We ran CCSD(T)//PBE0-D3(BJ) on the gas-phase reaction Cu(OtBu) → Cu + OtBu (remark: not checked against measurements; the program warned about an electronic state) and found that its bond dissociation energy at 298 K (as an enthalpy) is 282.5 kJ mol⁻¹.